Calculated properties

SiOCH, modeled as methylated amorphous SiO2 with 2.8 Si-CH3 and 1.4 OH per nm², reaction [C9H17N2]* + Ru(tmm)(CO)3 → [C9H17N2]Ru(tmm)(CO)2* + CO (Ru(tmm)(CO)3 = tricarbonyl(trimethylenemethane)ruthenium) at a full inhibitor layer of 1,3-diisopropylimidazol-2-ylidene (bound by IiPr + H* → C9H17N2*; 0.7 per nm²), 1.45 nm² cell, gas at 10 Pa / transition-state theory on rev-vdW-DF2//r2SCAN+rVV10 (remark: not checked against measurements; a higher saddle may lie on the way; an upper limit; from a constrained structure, not a true saddle; one patch of a glass that a learned potential made; the slab may have a lower form; with estimated vibrations) / Arrhenius activation energy referenced to the adsorbed state at 250 °C 2.52 eV / log10 of the rate constant from the adsorbed state in s⁻¹ at 250 °C -11.2 / log10 of the reactive sticking coefficient at 250 °C -24.9
clean Cu(111), reaction HfCl4 → HfCl3* + Cl* at a full inhibitor layer of pinacolborane (bound by HBpin → BC6H12O2* + ½ H2; 2.7 per nm²), less one molecule per cell,, 1.48 nm² cell, gas at 10 Pa / transition-state theory on r2SCAN+rVV10 (remark: not checked against measurements; an unconfirmed saddle; the inhibitors move aside, over an unknown barrier; with estimated vibrations) / Arrhenius activation energy referenced to the adsorbed state at 250 °C 0.29 eV / log₁₀ of the Arrhenius prefactor for the surface reaction starting from the adsorbed state, in s⁻¹, at 250 °C 13.1 / log10 of the rate constant from the adsorbed state in s⁻¹ at 250 °C 10.3 / log10 of the rate constant of the reverse reaction in s⁻¹ at 250 °C 6.3 / log10 of the site-normalised forward rate (s⁻¹) at 250 °C, reverse step neglected 4.1